First-principles data

Si vacancy with added 2 H near the interface of nitrided SiO2 on 4H-SiC(11-20), 4H-SiC side, 2.2 Å from interface no. 1 / r²SCAN (remark: one site in one model; the defect moves or rebonds away from this site; includes a wider rearrangement of the stack; a broken-symmetry spin state; not checked against measurements) / binding energy (positive if bound) relative to 2 free H atoms (charge 0 before and after) 7.92 eV
As vacancy decorated with 2 H near the interface of Al2O3 on an As-terminated GaAs(001) substrate, at a depth of 0.7 Å in GaAs, measured from interface 1 between its upper As-terminated (001) face and Al2O3 / HISS (remark: one site in one model; the defect moves or rebonds away from this site; includes a wider rearrangement of the stack; not checked against measurements) / binding energy (positive if bound) relative to 2 free H atoms (charge +1 before and after) 6.21 eV / binding energy (positive if bound) relative to 2 free H atoms (charge 0 before and after) 5.29 eV / binding energy (positive if bound) relative to 2 free H atoms (Fermi level at the VBM of GaAs) 6.21 eV